| formula | space group | system | functional | remark | result |
|---|---|---|---|---|---|
| CuLaBaSe3 | Pnma | - | a photodiode's simulation (drift-diffusion, with HSE06's gap and AMSET on r2SCAN's bands) | - | photodiode 3 dB bandwidth 0.94 GHz; bandwidth-efficiency product 0.94 GHz; J_sat 57.3 A/cm²; QE at 355 nm 100 % |
| CdSbS2Br | C2/m | - | a photodiode's simulation (drift-diffusion, with HSE06's gap and carriers and r2SCAN+rVV10's spectrum) | for evenly absorbed light, since the calculation absorbs none | photodiode 3 dB bandwidth 2.59 GHz; J_sat 3255.8 A/cm² |
| sulvanite-type copper niobium selenide | - | wavelength: 355, thickness: 2000, diameter: 80, bias: 5, gap: HSE06, bands: semilocal, electron mobility: 22, hole mobility: 50 | a photodiode's simulation (drift-diffusion from r2SCAN+rVV10 and HSE06, with an input set by hand) | with an input set by hand | photodiode 3 dB bandwidth 3.02 GHz; QE at 355 nm 100 %; bandwidth-efficiency product 3.02 GHz; J_sat 136.1 A/cm² |
| MoSrBa2O6 | P21/c | - | a photodiode's simulation (drift-diffusion, with HSE06's gap and AMSET on r2SCAN's bands) | - | photodiode 3 dB bandwidth 0.93 GHz; bandwidth-efficiency product 0.93 GHz; J_sat 144.9 A/cm²; QE at 248 nm 100 % |